First-principles data

At the DFT-r2SCAN level, SrMg$_2$Sb$_2$ (space group P$\bar{3}$m1) shows a bulk modulus of 41 GPa.

According to DFT-r2SCAN, Cr$_3$Te$_4$ (space group C2/m) has a magnetic moment per atom of 1.43 μ_B/atom. When it is measured, the saturation moment per atom is 0.986 μB (monoclinic).